MgCuH3F (Amm2) by PET-MAD-S 1.6 (machine-learned potential) => polycrystalline shear modulus in the Voigt-Reuss-Hill approximation 24.34 GPa, E_Hill 62.53 GPa
ScGaAl2O6 (P-3m1) by DFT-PBE => total (electronic + ionic) dielectric constant 15
Ga2In2SSe3 (#156), -1% equibiaxial strain in (0001) by PBE+D3(BJ) => computed electronic band gap 0.6 eV
CuAu-ordered GaInSb2 by RPBE => energy relative to the P3m1 phase -16.65 meV per atom